Simulation summary

NiAs-type beryllium telluride, at 5 GPa
functional: SCAN
density of states within about 0.2 eV of the Fermi level: 0.148 states/eV per atom

MoNb₅ (P4/mmm, No. 123), +1.8% shear strain between [001] and [110]
functional: r²SCAN
density of states within about 0.2 eV of the Fermi level: 1.143 states/eV per atom
energy relative to the unstrained cell: 0.164 meV/atom
shear stress: 0.328 GPa